DFT results

## reaction of the NH2O⁻ anion with SiH(OH)2–GeH3 (model compound for SiGe) that cleaves the Si–Ge linkage in water, 3 extra explicit H2O, [etchant] = 1 M, associative pathway
LC-ωPBE-D3(BJ)/SMD//B3LYP-D4 results
remark: this method missed its lab check
relative free energy of the product complex (PC) at 25 °C, with the sum of the isolated reactants set to zero: -98.2 kJ mol⁻¹

## reaction of the NH2O⁻ anion with GeH2(OH)–SiH3 (model compound for SiGe) that cleaves the Ge–Si linkage in water, 3 extra explicit H2O, [etchant] = 1 M, associative pathway
ωB97M-V/C-PCM//B3LYP-D4 results
remark: this method missed its lab check
relative free energy of the product complex (PC) at 25 °C, with the sum of the isolated reactants set to zero: -13.8 kJ mol⁻¹

## oxidative attack of aqueous H2O2, together with HCl, on the Ge–Si bond of the SiGe model cluster Ge(SiH3)2(OH)-SiH3, +3 explicit H2O, [preassociated etchant] = 1 M, stepwise oxidation
r2SCAN-D4/SMD//B3LYP-D4 results
remark: this method missed its lab check
relative free energy of the product complex (PC) at 25 °C, with the sum of the isolated reactants set to zero: -436.3 kJ mol⁻¹

## the aqueous cleavage of the Ge-Si bond of Ge(OH)3-SiH3 (a cluster model of SiGe) by NH2O⁻, 3 further explicit waters, etchant at 1 mol/L, associative path
ωB97M-V/SMD//B3LYP-D4 results
remark: this method missed its lab check
relative free energy of the product complex (PC) at 25 °C, with the sum of the isolated reactants set to zero: -38.6 kJ mol⁻¹

## OH⁻-induced Al–O cleavage of the anionic aluminum silicate cluster model [Al(OH)3-OSi(OH)3]⁻ in water, 3 additional explicit water molecules, 1 M etchant, hydrolysis
ωB97M-V/C-PCM//B3LYP-D4 results
remark: this method missed its lab check; continuum solvation is poor at so high a charge; includes the metal's uptake of water; the metal may hold too few waters; forms with a further bridge, which can be much lower, were left out
relative free energy of the product complex (PC) at 25 °C, with the sum of the isolated reactants set to zero: 9.9 kJ mol⁻¹

## aqueous Si–N hydrolysis of the Si(OH)3-NHSi(NH2)3 cluster model of SiN_x with water as the attacking species, associative pathway in pure water, 3 extra explicit H2O
PBE0-D3(BJ)/SMD//B3LYP-D4 results
remark: this method missed its lab check
relative free energy of the product complex (PC) at 25 °C, with the sum of the isolated reactants set to zero: -28.3 kJ mol⁻¹

## wet-etch step in which aqueous H2O2 breaks the Al-O bond of the Al2O3 cluster model Al(OH)F(H2O)-OAl(OH)2(H2O) while keeping its own O-O bond, with 3 extra explicit water molecules and 1 M etchant, route where the new group first attaches to the metal
r2SCAN-D4/SMD//B3LYP-D4 results
remark: this method missed its lab check; includes the metal's uptake of water; the metal may hold too few waters; forms with a further bridge, which can be much lower, were left out
relative free energy of the product complex (PC) at 25 °C, with the sum of the isolated reactants set to zero: -12.1 kJ mol⁻¹

## aqueous-phase Si–O bond breaking in the Si(OH)3-OB(OH)2 borosilicate-glass cluster model by anionic HF2⁻ with NH4⁺, with 3 extra water molecules treated explicitly, 1 mol L⁻¹ preassembled etchant, via an associative pathway
ωB97M-V/C-PCM//B3LYP-D4 results
remark: this method missed its lab check
relative free energy of the product complex (PC) at 25 °C, with the sum of the isolated reactants set to zero: 4.8 kJ mol⁻¹

## Si-N bond breaking by 2 HF (aqueous, Si3N4 cluster model Si(NHSiH3)(NH2)2-NH2), with 3 extra water molecules treated explicitly, 1 mol L⁻¹ preassembled etchant, via an associative pathway
ωB97M-V/SMD//B3LYP-D4 results
remark: this method missed its lab check
relative free energy of the product complex (PC) at 25 °C, with the sum of the isolated reactants set to zero: -127.9 kJ mol⁻¹

## attack of OH⁻, accompanied by N(CH3)4⁺, that cleaves the Si–Ge bond of SiH2(OH)-GeH3 (a molecular model of SiGe) in water, with 3 extra water molecules treated explicitly, 1 mol L⁻¹ preassembled etchant, via an associative pathway
ωB97M-V/C-PCM//B3LYP-D4 results
remark: this method missed its lab check
relative free energy of the product complex (PC) at 25 °C, with the sum of the isolated reactants set to zero: -102.1 kJ mol⁻¹

## aqueous oxidation of the Si-H bond of Si(CH3)3-H (a cluster model of hydrogen-rich SiC or SiCO) by HO2⁻, multistep oxidation in 1 M etchant with 3 extra explicit solvent waters
ωB97M-V/C-PCM//B3LYP-D4 results
remark: this method missed its lab check
relative free energy of the product complex (PC) at 25 °C, with the sum of the isolated reactants set to zero: -425.6 kJ mol⁻¹

## aqueous cleavage of the Si-C bond of SiF3-C2H5 (a cluster model of a low-k film, as made or after a plasma) by HF2⁻, 3 extra explicit H2O, [etchant] = 1 M, associative pathway
ωB97M-V/C-PCM//B3LYP-D4 results
remark: this method missed its lab check
relative free energy of the product complex (PC) at 25 °C, with the sum of the isolated reactants set to zero: -100.6 kJ mol⁻¹